r2SCAN gives a Ti–N defect pair (Ti_Hf–N_i) in baddeleyite-type hafnia (remark: Ti_Hf–N_i(+5) may not be converged; Ti_Hf–N_i can rearrange into a lower defect) a metastable (5+/4+) charge transition level above the VBM of -0.34 eV.

HSE06 predicts that a Mg–Ti defect pair (Mg_Hf–Ti_Hf) in ordered Hf0.5Zr0.5O2 (No. 7) (ordered arrangement of the alloy atoms) has a metastable (0/-) charge transition level above the VBM of 1.20 eV, a metastable (0/-) charge transition level below the CBM of 4.38 eV, a metastable (-/2-) charge transition level above the VBM of 1.06 eV and a metastable (-/2-) charge transition level below the CBM of 4.53 eV.

HSE06 gives an Al–Al defect pair (Al_La–Al_La) in A-type lanthana (remark: some electrons of Al_La–Al_La(-2) may be the host's own) a metastable (-/2-) charge transition level above the VBM of 4.72 eV and a metastable (-/2-) charge transition level below the CBM of 0.59 eV.

r2SCAN gives a F–vacancy defect pair (F_O–V_Zr) in monoclinic zirconium dioxide (remark: F_O–v_Zr can rearrange into a lower defect) a metastable (-/2-) charge transition level above the VBM of 1.12 eV and a metastable (2-/3-) charge transition level above the VBM of 0.91 eV.

r2SCAN predicts that a Hf–N defect pair (Hf_Al–N_O) in α-aluminum oxide (No. 167) (remark: Hf_Al–N_O(+4) may not be converged) has a metastable (4+/3+) charge transition level above the VBM of -0.56 eV.

r2SCAN gives a Si–F defect pair (Si_Ga–F_i) in wurtzite gallium(III) nitride a metastable (+/0) charge transition level above the VBM of -0.30 eV.

r2SCAN gives a Ga–N defect pair (Ga_Ge–N_O) in rutile germania (No. 136) a metastable (2+/+) charge transition level above the VBM of 0.06 eV.

r2SCAN gives substitutional N on the O site in anatase (titania) (remark: the host may rearrange around N_O(+7); N_O(+7) may not be converged) a metastable (7+/6+) charge transition level above the VBM of 1.02 eV.

HSE06 gives a vacancy–vacancy defect pair (V_In–V_O) in IGZO (No. 10) (ordered arrangement of the alloy atoms) (remark: the host may rearrange around v_In–v_O(+2); a lower state of v_In–v_O(+2) may be missing) a metastable (2+/+) charge transition level above the VBM of 1.27 eV and a metastable (2+/+) charge transition level below the CBM of 1.71 eV.

HSE06 predicts that a Fe–S defect pair (Fe_Ga–S_O) in β-gallium(III) oxide (No. 12) has a metastable (3+/2+) charge transition level above the VBM of 0.71 eV, a metastable (3+/2+) charge transition level below the CBM of 3.47 eV, a metastable (2+/+) charge transition level above the VBM of 1.79 eV, a metastable (2+/+) charge transition level below the CBM of 2.39 eV, a metastable (+/0) charge transition level above the VBM of 1.38 eV and a metastable (+/0) charge transition level below the CBM of 2.80 eV.

r2SCAN gives an As–As defect pair (As_Si–As_Si) in α-quartz silicon dioxide (remark: the host may rearrange around As_Si–As_Si(-2)) a metastable (-/2-) charge transition level above the VBM of 3.98 eV.

r2SCAN gives a P–H defect pair (P_Si–H_i) in 3C-silicon carbide (No. 216) a metastable (2+/+) charge transition level above the VBM of 1.29 eV and a metastable (+/0) charge transition level above the VBM of 0.54 eV.

HSE06 predicts that F on O's site in HfSiO4 (I41/amd) (remark: the host may rearrange around F_O(-1)) has a metastable (0/-) charge transition level above the VBM of 4.73 eV and a metastable (0/-) charge transition level below the CBM of 2.51 eV.

HSE06 gives a Ge–N defect pair (Ge_Y–N_O) in cubic yttria (No. 206) a metastable (-/2-) charge transition level above the VBM of 3.64 eV and a metastable (-/2-) charge transition level below the CBM of 2.02 eV.

r2SCAN gives an O–H defect pair (O_N–H_i) in beta-silicon nitride a metastable (-/2-) charge transition level above the VBM of 4.25 eV and a metastable (2-/3-) charge transition level above the VBM of 4.85 eV.